Computed values

We ran PET-MAD-S 1.6 (machine-learned potential) on ordered Ga0.5Al0.5Sb (Cm) and found that its heat of formation is -0.25 eV atom⁻¹. We ran PBE+D3(BJ) on Hf2S2TeSe (P3m1) (2 + 2 superlattice) and found that its heat of formation is -1.38 eV atom⁻¹.